chalcopyrite AgGaS2 in I-42d, (110) surface, 10.0 Å film; SevenNet-l3i5 (machine-learned potential); surface energy γ: 0.35 J m⁻²
anti-CdI2-type dititanium monoxide, (10-10) surface, 7.7 Å thick layer; GGA-PBE; surface energy γ: 2.60 J m⁻²